cubic perovskite CaRbH3, +0.8% (001) biaxial strain
functional: G0W0+BSE
E_b^exc of the direct-exciton ground state: 0.676 eV
lowest dipole-allowed exciton energy: 5.249 eV
n at 589 nm including e–h interaction: 1.813